compound	space group	case	experiment	functional	remark	result
DyRu2Si2	I4/mmm	-	-	r²SCAN	4f moments left out	magnetic moment 0.0 Bohr magnetons per atom
β-chromic arsenate	-	-	-	r²SCAN	-	theoretical density 4.72 g cm⁻³; energy above the lowest-energy combination of other phases 19 meV per atom; E_coh 4.73 eV per atom
Ag2CdSiSeS3	Pmn21	-	-	r²SCAN+rVV10	-	ΔH_f -0.5 eV per atom
GaGeO3	P-31m	-	-	Boltzmann equation in r²SCAN	-	proportion of κ_L due to wave-like phonon tunnelling at 300 K (Boltzmann equation, r2SCAN) 1.58 %; maximum-to-minimum directional phonon thermal conductivity ratio at 300 K from the r²SCAN functional 1.49; lattice thermal conductivity along the least conductive direction at 300 K (r2SCAN) 20.13 W/m·K; mode-averaged phonon linewidth normalized by frequency at 300 K with the r2SCAN meta-GGA 1.3 %; directionally averaged lattice thermal conductivity κ_L at 300 K from the r2SCAN phonon BTE 26.73 W/m·K
BaAg2SnS4	I222	-	density = 5.003 g/cm³ (orthorhombic, single crystal, X-ray density)	r²SCAN	-	theoretical density 4.90 g cm⁻³; energy above the lowest-energy combination of other phases -44 meV per atom; E_coh 3.79 eV per atom
LaRhAl6	P4/mmm	-	-	r²SCAN+rVV10	-	bulk modulus 95 GPa
La2Fe2Ni15	R-3m	-	-	Meep, on r²SCAN	-	image contrast of the mask's dense lines 93.2 %; mask's best-focus shift between two pitches 13.1 nm
Cs2HfS3	Cmcm	temperature: 100	-	r²SCAN+rVV10	-	largest eigenvalue of κ_lat (r2SCAN, phonon BTE, T = 100 K) 2.74 W/m·K; κ_L (avg., isotopically pure, 100 K, r2SCAN-BTE) 1.87 W/m·K; r2SCAN BTE 4ph share of heat-carrying phonon scattering at T = 100 K 8.3 %; phonon mean-free-path at a normalised accumulated thermal conductivity of 0.5 at 100 K (Peierls–Boltzmann equation, r²SCAN) 21.5 nm; lattice thermal conductivity κ_a at 100 K from r2SCAN BTE calculations 1.28 W/m·K; BTE-calculated b-direction phonon thermal conductivity κ_ph at 100 K in r2SCAN 1.52 W/m·K